transition-state theory with Eckart tunneling on PW6B95-D3(BJ)//ωB97X-D3(BJ) run on metathesis reaction RhH(CO)4 + SiH2Cl2 → RhCl(CO)4 + SiH3Cl in the gas phase (remark: not checked against measurements; part of the path wasn't followed, so the barrier may be higher) finished: log10 of the rate constant in cm³ molecule⁻¹ s⁻¹ (100 °C, high-pressure limit) = -32.6, log10 of the rate constant in cm³ molecule⁻¹ s⁻¹ (200 °C, high-pressure limit) = -28.7, log10 of the rate constant in cm³ molecule⁻¹ s⁻¹ (300 °C, high-pressure limit) = -26.2, log10 of the rate constant in cm³ molecule⁻¹ s⁻¹ (400 °C, high-pressure limit) = -24.4
r²SCAN run on amorphous indium zinc oxide with an atomic In:Zn ratio of 2:1, Zn atom (bonded to 4 O; 3.78 Å from the defect) at interstitial H (charge +1; as a hydroxyl; nearest metals In at 2.6 Å, In at 2.6 Å, Zn at 2.7 Å, Zn at 2.8 Å and Zn at 3.0 Å) (remark: not checked against measurements; a learned potential made the glass; includes a lasting rearrangement of the glass; without the cell's charged background, about 0.2 eV higher per unit of positive charge; with the core hole its sign may differ) finished: initial-state Zn 1s binding-energy shift (relative to its element's mean in the defect-free film) = -0.12 eV, initial-state Zn 1s binding-energy shift (relative to the same atom without the defect) = -0.03 eV
CCSD(T)//ωB97X-D3(BJ) run on gas-phase dissociative electron attachment e⁻ + P(OMe) → P⁻ + OCH3 (remark: not checked against measurements) finished: thermochemical threshold energy at 0 K = 2.52 eV
r2SCAN+rVV10 run on clean (0001) surface of hexagonal La2O3, N atom (in C6H18HfN3; bonded to 2 C and Hf, and to La of the surface) of the adsorbed product of the step Hf(NMe2)4 → Hf(NMe2)3* + NMe2*, adsorbed at a surface density of 0.83 × 10¹⁴ per cm² (remark: the product may have lower forms) finished: shortest bond length N-C = 1.45 Å, longest bond length N-C = 1.46 Å, bond length N-Hf = 2.16 Å, bond length N-La (to the surface) = 2.69 Å, height above the adsorbate-free surface's top heavy atom = 2.1 Å
HSE06-D3(BJ)//r2SCAN+rVV10 with a ωB97M-V cluster correction run on Si(100)-2×1 with the dangling bond of every dimer atom saturated by one Cl, etch step (*Si)2(*SiCl)SiCl + H2O(g) + H2O(g) → (*Si)2(*SiCl)Si(OH) + HCl(g) + H2O(g) (H2O replacing Cl, with a second H2O as the proton's relay), 1.18 nm² surface cell (remark: r2SCAN+rVV10 missed its lab check on barriers) finished: activation barrier (from the adsorbed state) = 0.31 eV, transition-state energy (relative to the separated reactants) = -0.08 eV, reverse barrier (from the adsorbed products) = 0.42 eV, overall barrier (largest rise from any state to a later one, desorption included) = 0.66 eV
rev-vdW-DF2 run on the reaction SiFCH3* → SiCH3* + F* on Si-terminated tetragonal WSi2(112) (remark: not checked against measurements) finished: reaction energy (each species adsorbed separately) = -0.29 eV
PBEsol ΔSCF on r2SCAN geometries run on 2H-tungsten(IV) selenide [#194], interstitial H complexed with a Cl-on-Se substitution, 2H polytype, at the measured lattice, charge 0, atom: W with 1 H at 1.62 Å and 5 Se at 2.49 to 2.52 Å, 1.6 Å from the defect (remark: such values missed their lab check, which had only other elements) finished: core-level W 4f binding-energy shift (relative to the perfect crystal) = -0.56 eV
r2SCAN+rVV10 run on clean (100)-oriented TiN surface, reaction [C5H4N]* + Ru(EtCp)2 → EtCp* + [C5H4N]Ru(EtCp)* (Ru(EtCp)2 = bis(ethylcyclopentadienyl)ruthenium) at a full inhibitor layer of pyridine (bound by pyridine → C5H4N* + ½ H2; 4.5 per nm²), less one molecule per cell,, 1.78 nm² supercell (remark: not checked against measurements; a structure isn't fully relaxed; from a constrained structure, not a true saddle) finished: transition-state energy (relative to the separated reactants) = 5.43 eV
r2SCAN + a Boltzmann size-effect model run on NiCuSb2 [#164], (10-11) single crystal, transport along [-12-10], fully diffuse surface scattering (p = 0) (remark: not checked against measurements; its bulk resistivity comes from a calculation that missed its lab check) finished: thin-film resistivity at 295 K (5 nm thick) = 16.0 μΩ cm, thin-film resistivity at 295 K (10 nm thick) = 12.1 μΩ cm, thin-film resistivity at 295 K (20 nm thick) = 9.98 μΩ cm
harmonic transition-state theory on rev-vdW-DF2 run on CH2CHCH* ⟶ CHCHCH* + H* at the Si-terminated (011) facet of IrSi (lattice constants b < a < c) (remark: this method missed its lab check on barriers) finished: log10 of the forward rate constant in s⁻¹ (200 °C) = 7.7, log10 of the forward rate constant in s⁻¹ (300 °C) = 8.6, log10 of the forward rate constant in s⁻¹ (400 °C) = 9.3, log10 of the backward rate constant in s⁻¹ (300 °C, per site at unit coverages) = 8.9
r2SCAN+rVV10 run on a-Al2O3 with an OH site density of 7.2 sites/nm², tetrakis(dimethylamido)molybdenum adsorbed, 1.11 nm² supercell (remark: a lower, reacted state exists; a structure isn't fully relaxed; one patch of a glass that a learned potential made; the slab has a lower form) finished: change in the cell's dipole moment on adsorption (positive if its positive end points outward) = 0.63 e Å, zero-point correction to the adsorption energy = 0.18 eV, harmonic entropy of adsorption (250 °C, 1 bar) = -267 J/(mol K)
r²SCAN run on V_O complex with 2 N replacing 2 neighboring O, near the a-Al2O3/a-InGaZnO4 interface, in the amorphous InGaZnO4, 0.2 Å away from interface 1 (remark: one site in one model; one charge is only metastable; includes a wider rearrangement of the stack; an unsure charge correction; the same calculation in HSE06 missed its lab check) finished: transition level above valence band of amorphous InGaZnO4 (+4/0) = 1.69 eV